formula & system & theory & remark & BE(Al 2p3/2) relative to E_vac of the surface prior to adsorption (single-line experimental calibration) [eV] \\
\hline
am-Al₂O₃ with a surface OH concentration of 7.2 per nm² & surface Al atom (bonded to 4 O; 3.0 Å below the adsorbate-free surface's top heavy atom) beside reacted Mo(NtBu)2(NMe2)2 (turned into C12H31MoN4 (with H from the slab, on O)), 0.45 nm⁻² coverage & HSE06 ΔSCF on r2SCAN+rVV10 geometries & its lab check passed, but had no case like this; one small patch, and a learned potential made the glass; the surface is metastable, as it has a lower form; its calibration, in a metal, may not carry over; other products may be lower & 79.31 \\